DFT results

## Al$_7$BN$_8$ (space group Cm), interstitial zinc, ordered phase of the alloy
r2SCAN results
remark: the guest may have taken a host atom's site
Bader charge of the Zn atom (defect charge 0): 1.10 e

## (101) facet of ZnF$_2$, top Zn atom (originally bonded to 5 F) carrying 2 acac (the surface has 2 F fewer), 1.32 nm² surface cell
r²SCAN+rVV10 results
remark: a state may be metastable
Bader charge of the Zn atom: 1.50 e
total Bader charge of the ligands: -1.29 e
outward displacement of the Zn atom: 0.39 Å
length of the Zn atom's shortest bond to the surface: 2.00 Å
number of the Zn atom's remaining bonds to the surface: 3